{"compound": "WReSe₄", "space_group": "Cm", "system": "nanosheet, 1 layer", "method": "r2SCAN", "work function [eV]": 4.4}